DFT results

At the r2SCAN+rVV10 level, Sr4SbAsBr2 (space group P2/m) shows a principal EFG component V_zz at the Sb site of 6.45 ×10²¹ V/m², a Sb quadrupolar asymmetry parameter η_Q of 0.45, an absolute value of the nuclear quadrupole coupling constant of antimony of 84.7 MHz, a highest ν_NQR(Sb) of 24.5 MHz, a principal EFG component V_zz at the As site of 4.69 ×10²¹ V/m² and an As quadrupolar asymmetry parameter η_Q of 0.40.
At the r²SCAN level, Sr₃PoO₆ (space group No. 14) shows a principal EFG component V_zz at the Po site of 3.23 ×10²¹ V/m² and a Po quadrupolar asymmetry parameter η_Q of 0.96.
According to r2SCAN+U, Sr₂Cu₃O₄Br₂ (space group No. 139) has a principal EFG component V_zz at the Sr site of -0.132 ×10²¹ V/m², a Sr quadrupolar asymmetry parameter η_Q of 0.08, an absolute value of the nuclear quadrupole coupling constant of strontium of 0.976 MHz, a highest ν_NQR(Sr) of 0.163 MHz, a principal EFG component V_zz at the O site of 7.83 ×10²¹ V/m² and an O quadrupolar asymmetry parameter η_Q of 0.72.
At the r²SCAN level, TbCd3 (space group P63/mmc) shows a principal EFG component V_zz at the Cd site of -6.14 ×10²¹ V/m² and a Cd quadrupolar asymmetry parameter η_Q of 0.96.
According to r2SCAN+rVV10, Ba₂ThS₆ (space group No. 137) has a principal EFG component V_zz at the Ba site of 5.54 ×10²¹ V/m², a Ba quadrupolar asymmetry parameter η_Q of 0.77, an absolute value of the nuclear quadrupole coupling constant of barium of 31.6 MHz, a highest ν_NQR(Ba) of 17.3 MHz, a principal EFG component V_zz at the Th site of 8.57 ×10²¹ V/m² and a Th quadrupolar asymmetry parameter η_Q of 0.00.
At the r²SCAN level, ZrCrAl₅ (space group No. 123) shows a principal EFG component V_zz at the Zr site of -4.23 ×10²¹ V/m², a Zr quadrupolar asymmetry parameter η_Q of 0.00, an absolute value of the nuclear quadrupole coupling constant of zirconium of 18.0 MHz, a highest ν_NQR(Zr) of 5.41 MHz, a principal EFG component V_zz at the Cr site of -0.61 ×10²¹ V/m² and a Cr quadrupolar asymmetry parameter η_Q of 0.00.
According to r²SCAN, NbNi₂Zn (space group No. 123) has a principal EFG component V_zz at the Nb site of -3.15 ×10²¹ V/m², a Nb quadrupolar asymmetry parameter η_Q of 0.00, an absolute value of the nuclear quadrupole coupling constant of niobium of 24.4 MHz, a highest ν_NQR(Nb) of 4.07 MHz, a principal EFG component V_zz at the Ni site of -0.66 ×10²¹ V/m² and a Ni quadrupolar asymmetry parameter η_Q of 0.00.
At the r²SCAN level, Ti₂Ni₉Rh (space group No. 123) shows a principal EFG component V_zz at the Ti site of -0.04 ×10²¹ V/m², a Ti quadrupolar asymmetry parameter η_Q of 0.00, an absolute value of the nuclear quadrupole coupling constant of titanium of 0.257 MHz, a highest ν_NQR(Ti) of 0.055 MHz, a principal EFG component V_zz at the Rh site of -1.20 ×10²¹ V/m² and a Rh quadrupolar asymmetry parameter η_Q of 0.00.